Computed values

Crystal	Symmetry	Functional	Result
Hf$_{2}$TaTi$_{3}$N$_{6}$	R32, rhombohedral	AM05	calculated band gap 0.00 eV
La$_{6}$Al$_{3}$Zn$_{2}$Cd	Cmmm, orthorhombic	PBEsol	bulk modulus 51 GPa